Compound, Space group, System, Method, Lattice parameter a [Å], Unit-cell parameter c [Å], Density ρ [g cm⁻³], Mean distance to the closest neighbouring atom [Å], Shortest P–X distance (X in the first shell) [Å], Longest P bond length in the first coordination shell [Å]
ordered AlP0.5Sb0.5, P-4m2, +2% biaxial strain in the (110) plane, r2SCAN meta-GGA, 4.114, 5.955, 3.409, 2.495, 2.447, 2.447